When a Cl-on-At substitution in At6Fr2Th (space group Fm-3m) (substitution level 1/24) is calculated with PBEsol, the substitution energy is -1.18 eV.
We ran r2SCAN on a Mg-on-In substitution (6-fold site) in InSr2 (space group P31m) (substitution level 1/9) and found that its substitution energy is 1.49 eV.
When a Te-on-Br substitution in Br2INa (space group P6_3/mmc) (substitution level 1/16) is calculated with BLYP (remark: doubtful: it includes the strain energy of another functional's geometry), the substitution energy is 1.44 eV.
We ran vdW-DF3-opt2 on a S-on-Se substitution in AlCuSeTe (space group I2_12_12_1) (substitution level 1/8) (remark: doubtful: it includes the strain energy of another functional's geometry) and found that its substitution energy is -0.47 eV.
When a K-on-Rb substitution in cubic rubidium hexaiodopalladate (substitution level 1/8) is calculated with r2SCAN+rVV10, the substitution energy is 0.24 eV.
When a Br-on-Te substitution in CuSbTe (space group P2_13) (substitution level 1/8) is calculated with PBEsol, the substitution energy is 0.02 eV.
We ran r2SCAN+D3(BJ)-ATM on an As-on-Te substitution in Au3NaTe4Ti (space group P-43m) (substitution level 1/16) and found that its substitution energy is 0.71 eV.
We ran r2SCAN on Sb substituting for Hf in HfV2O7 (space group Pa-3) (1 in 4) and found that its substitution energy is 7.97 eV.